First-principles data

Calculations on superhydrous phase B (Mg10Si3O14(OH)4) in No. 58 with r²SCAN yield an elastic constant (C44) of 92.6 GPa, an elastic constant (C55) of 99.9 GPa and an elastic constant (C66) of 92.3 GPa.

Calculations on Ti8MnGa2 in No. 71 with r²SCAN (remark: metallic, and in good metals electrons carry most of the heat) yield a bulk over shear modulus of 1.66, a longitudinal sound speed of 6.00 km/s, a transverse sound speed of 3.47 km/s, a mean sound speed of 3.85 km/s, a Debye temperature of 453 K and a minimum lattice thermal conductivity of 1.1 W/(m K).

With r²SCAN, we obtain for CaAgSn in No. 187 a plasma frequency of 4.70 eV, a rms Fermi velocity of 10.0 ×10⁵ m/s, a resistivity times mean free path of 23.7 ×10⁻¹⁶ Ω m², a lowest plasma frequency of 3.14 eV, a highest plasma frequency of 6.83 eV and a resistivity times mean free path along best axis of 12.0 ×10⁻¹⁶ Ω m².

Calculations on SrZrSb2 in R3m with r²SCAN+rVV10 yield an absorption of a small sphere in water (400 to 700 nm) of 14 μm²/μm³ and an absorption of a small sphere in water (700 to 1350 nm) of 7.9 μm²/μm³.

With r²SCAN+rVV10, we obtain for CsRbPdCl4 in No. 47 a mean electron effective mass of 1.50 electron masses.

With r²SCAN, we obtain for SrAgZn11 in C2/m a field gradient Vzz (Sr) of 2.06 ×10²¹ V/m², a field gradient's asymmetry (Sr) of 0.77, a quadrupole coupling size (Sr) of 15.2 MHz, a highest NQR line (Sr) of 2.41 MHz, a field gradient Vzz (Ag) of -1.36 ×10²¹ V/m² and a field gradient's asymmetry (Ag) of 0.62.

With r²SCAN, we obtain for Li3Pd4Ga2 in P-3m1 an absorption of a small sphere in water (400 to 700 nm) of 28 μm²/μm³ and an absorption of a small sphere in water (700 to 1350 nm) of 3.9 μm²/μm³.

Calculations on AgW3O9F in No. 9 with r²SCAN yield a mean Bader charge (Ag) of 0.84 e, a mean Bader charge (W) of 3.17 e, a mean Bader charge (O) of -1.07 e and a mean Bader charge (F) of -0.72 e.

Calculations on FeRh4Si2 in No. 166 with r²SCAN yield a volume of 14 Å³ per atom.

With r²SCAN, we obtain for BaCuAgAs2 in No. 119 a mean interband ε2 from 800 to 2500 nm of 18.

With r²SCAN+U, we obtain for Ca2V(HPO4)2(PO4)·H2O in C2/c a site moments (V) of 1.55 μB.

Calculations on Pr2Ni3Ge5 in No. 72 with r²SCAN yield a reflectance (450 nm) of 49 %, a reflectance (550 nm) of 51 %, a reflectance (633 nm) of 53 % and a reflectance (650 nm) of 53 %.